According to r2SCAN+rVV10+SOC, Ca1 Ga1 Ge1 Pd2 in P4/nmm, no. 129 (remark: doubtful: it includes the strain energy of another functional's geometry) has a ΔE_f of -0.74 eV/atom.

At the PET-OMat-S (machine-learned potential) level, In6 Ni1 Rh5 in P2/m, no. 10 shows a ΔE_f of -0.34 eV/atom.